First-principles data

Crystal  Case  Theory  Remark  Result
the Σ25 (710)[001] symmetric tilt grain boundary in fcc Cu  -  RPBE  the same calculation in r2SCAN missed its lab check; a lower structure may exist; may depend on the cell's size  specific grain boundary energy 0.686 J m⁻²
symmetric [010] tilt grain boundary on the (301) plane in rutile SnO2  -  GGA-PBEsol  not checked against measurements  specific grain boundary energy 0.314 J m⁻²
the Σ13 (431)[-111] symmetric tilt grain boundary in fcc Ag  -  r²SCAN  this method missed its lab check  interfacial energy of the grain boundary 0.538 J m⁻²; area-normalised excess volume 0.35 Å
Σ11 (113)[1-10] symmetric tilt grain boundary in fluorite CoSi2  -  r²SCAN  not checked against measurements  interfacial energy of the grain boundary 1.024 J m⁻²; area-normalised excess volume 0.06 Å
Σ35 (513)[11-2] symmetric tilt grain boundary in L12 Al3Sc  -  GGA-PBEsol  not checked against measurements  specific grain boundary energy 1.006 J m⁻²
(-121) twin boundary of monoclinic HfO2  -  r²SCAN  not checked against measurements  specific grain boundary energy 1.591 J m⁻²; excess volume normalized by grain boundary area 0.54 Å
Σ7 (111) twist grain boundary in fluorite NiSi2  -  r²SCAN  not checked against measurements  interfacial energy of the grain boundary 0.797 J m⁻²; area-normalised excess volume 0.33 Å
(210) twin boundary in C54-structured TiSi2  with a the shortest axis and c the longest  r²SCAN  not checked against measurements  specific grain boundary energy 1.674 J m⁻²; excess volume normalized by grain boundary area 0.33 Å
(221) twin grain boundary in MnP-structure NiSi  -  GGA-PBEsol  not checked against measurements; a lower structure may exist  specific grain boundary energy 1.133 J m⁻²
Σ17 [001] symmetric tilt boundary with (410) boundary planes in CsCl-type RhAl  -  GGA-PBEsol  not checked against measurements  specific grain boundary energy 1.499 J m⁻²
Σ67 (972)[-111] symmetric tilt grain boundary in fcc Rh  -  r²SCAN  this method missed its lab check  interfacial energy of the grain boundary 1.563 J m⁻²; area-normalised excess volume 0.32 Å
the Σ3 (441)/(225)[1-10] asymmetric tilt grain boundary in bcc Ta  -  RPBE  the same calculation in r2SCAN missed its lab check; a lower structure may exist; may depend on the cell's size  specific grain boundary energy 1.112 J m⁻²